When the orthorhombic Ni3RhSi2 (010) surface in Pmc21 (13.8 Å thick) is calculated with HISS (remark: doubtful), the work function is 4.7 eV. We ran HSE06 on a film with its surfaces parallel to the (001) planes of LaPd4Sn6 (around 10 Å in thickness, indices relative to the ordered structure's axes) and found that its work function is 4.5 eV.